Computed values

With r2SCAN, we obtain for Sn2CaSe3 in P-3m1 an enthalpy of formation of -1.01 eV/atom.